- Ag2 Ba3 Cu1 In3 Mg6 (Fmm2, #42): PBEsol mean distance from Cu to its 5 nearest neighbours 2.677 Å